compound  symmetry  system  functional  computed lowest direct band-gap energy E<sub>dir</sub> [eV]  experimental value
wolframite TaInO<sub>4</sub>(010) surface  P2/c  11.6-Å-thick slab  HSE06@PBE  4.874  -
SiS<sub>2</sub>  P2<sub>1</sub>/c  -  SCAN  3.453  -
hexagonal CdS(10-10) surface  -  3.6-Å-thick slab  PBE0@PBE  3.655  bulk CdS (P63mc): band gap = 2.5 eV (298 K)
CdSb(010) surface  Pbca  4.1-Å-thick slab  DFT-LDA  1.219  -